[HSE06] zincblende Ge0.5Si0.5, Mg_Si, ordered model, charge -2: nearest-neighbor Mg–Ge distance (4 Ge atoms) = 2.49 Å, Mg–Ge bond-stretching stiffness for each of the 4 Ge atoms closest to Mg = 6.6 eV/Å²